Computed values

| formula | symmetry | system | theory | strain energy Es [meV per atom] | uniaxial tensile stress (negative in compression) [GPa] |
|---|---|---|---|---|---|
| MnFePd3Ni3 | Pmm2 | +0.8% uniaxial strain along [001] | PET-OMat-S (machine-learned potential) | 0.329 | 0.993 |